Calculated properties

Formula & Space group & System & experiment & Functional & Result \\
\hline
hexagonal NbTi$_{5}$ & P6/mmm & - & - & DFT-r2SCAN & density 5.323 g/cm^3; average nearest-neighbor distance ⟨d$_{NN}$⟩ 2.713 Å; lattice parameter a 4.617 Å; lattice parameter c 5.614 Å; mean distance between the niobium site and the 14 closest atoms 2.976 Å \\
triclinic Cd$_{2}$RbCsSbAs & P1 & - & - & DFT-HSE06 & density 5.241 g/cm^3; average nearest-neighbor distance ⟨d$_{NN}$⟩ 3.111 Å; lattice parameter a 9.584 Å; unit cell dimension b 9.585 Å; lattice parameter c 10.04 Å \\
cubic Sn$_{4}$Ni$_{5}$Cu$_{3}$Zr$_{4}$ & P$\bar{4}$3m & - & - & DFT-r2SCAN & density 8.743 g/cm^3; average nearest-neighbor distance ⟨d$_{NN}$⟩ 2.723 Å; lattice parameter a 6.312 Å; mean distance between the copper site and the 8 closest atoms 2.740 Å \\
rhombohedral TmAgSe$_{2}$ & R$\bar{3}$m & - & TmAgSe2 (orthorhombic, AgErSe2 type, P212121): density 7.35 g/cm³ (X-ray density) & DFT-PBEsol & density 8.041 g/cm^3; average nearest-neighbor distance ⟨d$_{NN}$⟩ 2.822 Å; lattice parameter a 4.123 Å; lattice parameter c 18.30 Å; mean distance between the silver site and the 6 closest atoms 2.816 Å \\
trigonal Mo$_{2}$Sn$_{3}$SSe$_{9}$ & P3m1 & - & - & r2SCAN+rVV10 & density 6.043 g/cm^3; average nearest-neighbor distance ⟨d$_{NN}$⟩ 2.627 Å; lattice parameter a 3.652 Å; lattice parameter c 30.70 Å; mean distance between the molybdenum site and the 6 closest atoms 2.595 Å \\
cubic IrCr$_{3}$ & Pm$\bar{3}$n & (001) biaxial strain, ε = +3% & - & DFT-r2SCAN & density 11.43 g/cm^3; shortest Ir–neighbor distance in the first coordination shell 2.566 Å; longest Ir–X distance (X = first-shell neighbor) 2.629 Å \\
monoclinic Zr$_{2}$Se$_{5}$S & Pm & - & - & r2SCAN+D3(BJ) & density 5.397 g/cm^3; average nearest-neighbor distance ⟨d$_{NN}$⟩ 2.492 Å; lattice parameter a 5.388 Å; unit cell dimension b 3.742 Å; lattice parameter c 9.374 Å; conventional unit-cell parameter β 97.28 ° \\
HfVPb3S10 & P3m1 & - & - & r2SCAN+D3(BJ) & density 5.724 g/cm^3; average nearest-neighbor distance ⟨d$_{NN}$⟩ 2.589 Å; lattice parameter a 3.693 Å; lattice parameter c 28.78 Å; mean distance between the lead site and the 6 closest atoms 2.649 Å \\
cubic CuV$_{3}$N & Pm$\bar{3}$m & - & - & DFT-r2SCAN & density 6.583 g/cm^3; average nearest-neighbor distance ⟨d$_{NN}$⟩ 2.097 Å; lattice parameter a 3.873 Å; mean distance between the vanadium site and the 2 closest atoms 1.937 Å \\
Ta3Ni & Pm-3n & - & - & DFT-PBEsol & density 15.58 g/cm^3; average nearest-neighbor distance ⟨d$_{NN}$⟩ 2.596 Å; lattice parameter a 5.043 Å; mean distance between the tantalum site and the 14 closest atoms 2.930 Å \\
hexagonal ZnPt$_{2}$ & P6$_{3}$/mmc & - & - & DFT-r2SCAN & density 17.09 g/cm^3; average nearest-neighbor distance ⟨d$_{NN}$⟩ 2.574 Å; lattice parameter a 4.355 Å; lattice parameter c 5.390 Å; mean distance between the zinc site and the 11 closest atoms 2.732 Å \\
TaPt & Pmma & - & - & DFT-r2SCAN & density 19.29 g/cm^3; average nearest-neighbor distance ⟨d$_{NN}$⟩ 2.787 Å; lattice parameter a 4.645 Å; unit cell dimension b 2.787 Å; lattice parameter c 5.003 Å; mean distance between the platinum site and the 12 closest atoms 2.839 Å \\
Mg6SnO8 & Fm-3m & -0.75% biaxial strain in the (001) plane & - & DFT-HSE06 & density 4.241 g/cm^3; average nearest-neighbor distance ⟨d$_{NN}$⟩ 2.078 Å; shortest Mg–neighbor distance in the first coordination shell 2.116 Å; longest Mg–X distance (X = first-shell neighbor) 2.146 Å; strain component in the direction normal to (001) 0.590 % \\
triclinic C$_{10}$H$_{14}$FeN$_{4}$O$_{12}$ & P$\bar{1}$ & external pressure of 2 GPa & - & r2SCAN+rVV10 & density 2.203 g/cm^3; average nearest-neighbor distance ⟨d$_{NN}$⟩ 1.138 Å; ΔV/V -6.635 % \\
Pt2NiPdTe8 & P-1 & - & - & r2SCAN+rVV10 & density 8.981 g/cm^3; average nearest-neighbor distance ⟨d$_{NN}$⟩ 2.638 Å; lattice parameter a 6.591 Å; unit cell dimension b 6.614 Å; lattice parameter c 8.016 Å; mean distance between the tellurium site and the 3 closest atoms 2.676 Å \\
tetragonal Tl$_{2}$ZnTa & P4/mmm & - & - & DFT-r2SCAN & density 13.55 g/cm^3; average nearest-neighbor distance ⟨d$_{NN}$⟩ 3.015 Å; lattice parameter a 4.427 Å; lattice parameter c 4.095 Å; mean distance between the thallium site and the 12 closest atoms 3.054 Å \\
trigonal NiIrPt & P3m1 & - & - & DFT-r2SCAN & density 18.05 g/cm^3; average nearest-neighbor distance ⟨d$_{NN}$⟩ 2.592 Å; lattice parameter a 2.700 Å; lattice parameter c 13.00 Å; mean distance between the iridium site and the 12 closest atoms 2.665 Å \\
hexagonal TaV$_{5}$ & P$\bar{6}$2m & - & - & DFT-r2SCAN & density 8.322 g/cm^3; average nearest-neighbor distance ⟨d$_{NN}$⟩ 2.622 Å; lattice parameter a 4.614 Å; lattice parameter c 4.715 Å; mean distance between the vanadium site and the 12 closest atoms 2.735 Å \\
Al$_{2}$ZnO$_{4}$ spinel & - & - & density 4.55 g/cm³ (gahnite, specific gravity of mineral), a = 8.086 Å (spinel, X-ray diffraction) & DFT-PBEsol & density 4.587 g/cm^3; average nearest-neighbor distance ⟨d$_{NN}$⟩ 1.922 Å; lattice parameter a 8.098 Å; mean distance between the aluminum site and the 6 closest atoms 1.917 Å \\
orthorhombic Al$_{6}$RuCo$_{5}$ & Cmmm & - & - & DFT-r2SCAN & density 6.635 g/cm^3; average nearest-neighbor distance ⟨d$_{NN}$⟩ 2.447 Å; lattice parameter a 4.033 Å; unit cell dimension b 12.11 Å; lattice parameter c 5.714 Å; mean distance between the cobalt site and the 8 closest atoms 2.469 Å \\
monoclinic Al$_{2}$NP & Cm & - & - & DFT-r2SCAN & density 2.790 g/cm^3; average nearest-neighbor distance ⟨d$_{NN}$⟩ 2.015 Å; lattice parameter a 18.02 Å; unit cell dimension b 3.462 Å; lattice parameter c 5.663 Å; conventional unit-cell parameter β 90.29 ° \\
MgHg4Se2Te3 & R3m & - & - & DFT-r2SCAN & density 6.923 g/cm^3; average nearest-neighbor distance ⟨d$_{NN}$⟩ 2.746 Å; lattice parameter a 4.534 Å; lattice parameter c 55.27 Å; mean distance between the mercury site and the 4 closest atoms 2.772 Å \\
hexagonal Ir$_{7}$Mo & P$\bar{6}$m2 & - & - & DFT-PBEsol & density 21.12 g/cm^3; average nearest-neighbor distance ⟨d$_{NN}$⟩ 2.696 Å; lattice parameter a 5.471 Å; lattice parameter c 4.372 Å; mean distance between the iridium site and the 12 closest atoms 2.716 Å \\
tetragonal LuBaTe$_{2}$H & P4/mmm & - & - & DFT-HSE06 & density 6.285 g/cm^3; average nearest-neighbor distance ⟨d$_{NN}$⟩ 2.774 Å; lattice parameter a 5.904 Å; lattice parameter c 4.310 Å; mean distance between the hydrogen site and the 2 closest atoms 2.155 Å \\